[r²SCAN with HSE06 band edges] zinc-blende ZnSe in F-43m, titanium interstitial defect, at the chemical-potential limit giving the lowest formation energy, Δμ(Ti) = -0.95 eV (elemental reference) (remark: a lower state may be missing; not checked against measurements): E_f(q = +2, E_F = E_VBM) = -0.39 eV, E_f(q = +1, E_F = E_VBM) = 1.03 eV, formation energy with the Fermi level at midgap = 2.03 eV
[r²SCAN with HSE06 band edges] rhombohedral ZnInGaO4 (indium gallium zinc oxide) in R3m, bismuth atom occupying a gallium lattice site, under the most favourable growth conditions for the dopant, Δμ_Bi = 0 eV and Δμ_Ga = -2.2 eV relative to the elemental phases (remark: not checked against measurements): E_f(q = +2, E_F = E_VBM) = -1.00 eV, E_f(q = +1, E_F = E_VBM) = 0.01 eV, E_f(q = 0, E_F = E_VBM) = 1.53 eV, formation energy with the Fermi level at midgap = 1.53 eV
[r²SCAN with HSE06 band edges] anatase titanium dioxide in I4_1/amd, rhenium atom occupying a titanium lattice site, under the most favourable growth conditions for the dopant, Δμ_Re = 0 eV and Δμ_Ti = -5.07 eV relative to the elemental phases (remark: not checked against measurements): E_f(q = +3, E_F = E_VBM) = -7.22 eV, E_f(q = +2, E_F = E_VBM) = -4.94 eV, E_f(q = +1, E_F = E_VBM) = -2.30 eV, E_f(q = 0, E_F = E_VBM) = 0.63 eV, E_f(q = -1, E_F = E_VBM) = 4.66 eV, formation energy with the Fermi level at midgap = -1.77 eV
[HSE] monoclinic ordered Sc0.125Al0.875N in Cm, hydrogen atom occupying a nitrogen lattice site, ordered alloy, site 4b, coordination 3 Al + 1 Sc, mean host bond length 1.91 Å, pure-element chemical potentials (remark: not checked against measurements): E_f(q = -2, E_F = E_VBM) = 13.54 eV
[r²SCAN with HSE06 band edges] monoclinic zirconia, gadolinium atom occupying a zirconium lattice site, under the most favourable growth conditions for the dopant, Δμ_Gd = -7.91 eV and Δμ_Zr = -9.04 eV relative to the elemental phases (remark: the guest's 4f shell is frozen; not checked against measurements): E_f(q = -1, E_F = E_VBM) = 2.79 eV, formation energy with the Fermi level at midgap = 0.19 eV
[r²SCAN+rVV10 with HSE06 band edges] cubic ordered In0.75Al0.25As in P-43m, titanium interstitial defect, ordered alloy, under the most favorable growth conditions for the defect, Δμ_Ti = -1.46 eV relative to the elemental phase (remark: a lower state may be missing; an unsure finite-size correction; not checked against measurements): E_f(q = +4, E_F = E_VBM) = 0.68 eV
[r²SCAN with HSE06 band edges] zinc-blende aluminum arsenide in F-43m, phosphorus interstitial defect, at the chemical-potential limit giving the lowest formation energy, Δμ(P) = -0.24 eV (elemental reference) (remark: a lower state may be missing; the guest may have taken a host atom's site; not checked against measurements): E_f(q = +1, E_F = E_VBM) = 2.63 eV
[HSE] rhombohedral aluminum fluoride, carbon interstitial defect, Δμ_i = 0 for all elements, relative to the elemental phases (remark: a lower state may be missing; the guest may have taken a host atom's site; not checked against measurements): E_f(q = +4, E_F = E_VBM) = -7.46 eV
[r²SCAN with HSE06 band edges + a polaron self-interaction correction] monoclinic YAl3N4 in Cm, titanium atom occupying an yttrium lattice site, ordered phase of the alloy, optimal growth conditions for incorporation, chemical potentials of -1.06 eV (Ti) and -1.08 eV (Y) relative to their elemental references (remark: the host itself is unstable; the chemical potentials are unsure; not checked against measurements): E_f(q = 0, E_F = E_VBM) = -0.90 eV
[HSE] 2H-WSe2 in P63/mmc, Be on W's site, with the pure elements as reservoirs (remark: a hybrid suits this metal reservoir poorly; not checked against measurements): E_f(q = 0, E_F = E_VBM) = 4.12 eV
[r²SCAN with HSE06 band edges] 4H-silicon carbide in P6_3mc, gadolinium atom occupying a carbon lattice site, at the 2a Wyckoff position, CN = 4 (Si), d_avg = 1.89 Å, growth conditions most favourable for incorporation, Δμ(Gd) = -1.19 eV, Δμ(C) = 0 eV, zero = pure element (remark: not converged with the cell's size; the guest's 4f shell is frozen; not checked against measurements): E_f(q = +2, E_F = E_VBM) = 7.60 eV, E_f(q = +1, E_F = E_VBM) = 9.67 eV, E_f(q = 0, E_F = E_VBM) = 12.25 eV, E_f(q = -1, E_F = E_VBM) = 14.87 eV, formation energy with the Fermi level at midgap = 10.74 eV
[r²SCAN with HSE06 band edges] cuprite cuprous oxide, chlorine interstitial defect, at the chemical-potential limit giving the lowest formation energy, Δμ(Cl) = -1.21 eV (elemental reference) (remark: a lower state may be missing; the defect may not keep this charge in a larger cell; not checked against measurements): E_f(q = +1, E_F = E_VBM) = 2.63 eV
[r²SCAN+rVV10 with HSE06 band edges] 2H-molybdenum diselenide, hydrogen interstitial defect, at the chemical-potential limit giving the lowest formation energy, Δμ(H) = -0.71 eV (elemental reference) (remark: not checked against measurements): E_f(q = +1, E_F = E_VBM) = 0.89 eV, E_f(q = 0, E_F = E_VBM) = 1.95 eV, E_f(q = -1, E_F = E_VBM) = 3.29 eV, formation energy with the Fermi level at midgap = 1.59 eV
[r²SCAN with HSE06 band edges] w-aluminum nitride, phosphorus interstitial defect, at the chemical-potential limit giving the lowest formation energy, Δμ(P) = 0 eV (elemental reference) (remark: a lower state may be missing; not checked against measurements): E_f(q = +1, E_F = E_VBM) = 5.38 eV, E_f(q = 0, E_F = E_VBM) = 7.90 eV, E_f(q = -1, E_F = E_VBM) = 11.47 eV, E_f(q = -2, E_F = E_VBM) = 17.53 eV, E_f(q = -3, E_F = E_VBM) = 23.03 eV, formation energy with the Fermi level at midgap = 7.90 eV
[r²SCAN with HSE06 band edges + a hydrogenic model with r²SCAN's band mass] wurtzite indium nitride, arsenic atom occupying an indium lattice site, μ_As = -0.78 eV and μ_In = 0 eV, referenced to the elements (remark: an unsure finite-size correction; not checked against measurements): E_f(q = +1, E_F = E_VBM) = -0.17 eV, E_f(q = 0, E_F = E_VBM) = 0.50 eV
[r²SCAN with HSE06 band edges] tetragonal PbTiO3 in P4mm, Cu on Pb's site, in the growth that favours it most, with chemical potentials relative to the elements of 0 eV for Cu and -1.12 eV for Pb (remark: not checked against measurements): E_f(q = +1, E_F = E_VBM) = 0.02 eV, E_f(q = 0, E_F = E_VBM) = 0.68 eV, E_f(q = -1, E_F = E_VBM) = 2.84 eV, formation energy with the Fermi level at midgap = 0.68 eV
[r²SCAN with HSE06 band edges] hexagonal gallium nitride, rhenium atom occupying a gallium lattice site, under the most favourable growth conditions for the dopant, Δμ_Re = 0 eV and Δμ_Ga = -0.27 eV relative to the elemental phases (remark: an unsure finite-size correction; not checked against measurements): E_f(q = +4, E_F = E_VBM) = -0.88 eV, E_f(q = +3, E_F = E_VBM) = -0.66 eV
[r²SCAN+rVV10 with HSE06 band edges] zinc-blende gallium antimonide, zirconium atom occupying a gallium lattice site, under the most favourable growth conditions for the dopant, Δμ_Zr = -1.74 eV and Δμ_Ga = -0.29 eV relative to the elemental phases (remark: an unsure finite-size correction; the defect may not keep this charge in a larger cell; not checked against measurements): E_f(q = -2, E_F = E_VBM) = 4.71 eV
[r²SCAN with HSE06 band edges + a hydrogenic model with r²SCAN's band mass] tetragonal barium titanate, chlorine atom occupying an oxygen lattice site, 1b site, 2-fold coordinated by Ti, average neighbour distance 2.05 Å, at the chemical potentials giving the lowest formation energy, μ_Cl = -3.58 eV and μ_O = -4.87 eV referenced to the elements (remark: the perfect host is probably unstable at 0 K; not checked against measurements): E_f(q = 0, E_F = E_VBM) = 2.29 eV
[r²SCAN with HSE06 band edges] α-alumina, arsenic interstitial defect, at the chemical-potential limit giving the lowest formation energy, Δμ(As) = 0 eV (elemental reference) (remark: a lower state may be missing; an unsure finite-size correction; not checked against measurements): E_f(q = +4, E_F = E_VBM) = -4.06 eV, E_f(q = +3, E_F = E_VBM) = -2.14 eV, formation energy with the Fermi level at midgap = 10.03 eV
[r²SCAN with HSE06 band edges] Si2CN4 in Aea2, interstitial F, with chemical potentials relative to the elements of -3.57 eV for F (remark: a lower state may be missing; the guest may have taken a host atom's site; the host itself is unstable; the chemical potentials are unsure; not checked against measurements): E_f(q = 0, E_F = E_VBM) = 2.63 eV
[r²SCAN with HSE06 band edges] B-Ta2O5 in C2/c, Rh on Ta's site, in the growth that favours it most, with chemical potentials relative to the elements of -0.72 eV for Rh and -8.07 eV for Ta (remark: the defect may not keep this charge in a larger cell; not checked against measurements): E_f(q = -4, E_F = E_VBM) = 15.79 eV
[r²SCAN with HSE06 band edges] diamond-cubic germanium, argon interstitial defect, at the chemical-potential limit giving the lowest formation energy, Δμ(Ar) = 0 eV (elemental reference) (remark: an unsure finite-size correction; a lower state may be missing; not checked against measurements): E_f(q = 0, E_F = E_VBM) = 5.18 eV, formation energy with the Fermi level at midgap = 5.18 eV
[r²SCAN+rVV10 with HSE06 band edges] rhombohedral germanium telluride, strontium atom occupying a germanium lattice site, under the most favourable growth conditions for the dopant, Δμ_Sr = -3.96 eV and Δμ_Ge = 0 eV relative to the elemental phases (remark: not checked against measurements): E_f(q = 0, E_F = E_VBM) = 0.91 eV, formation energy with the Fermi level at midgap = 0.91 eV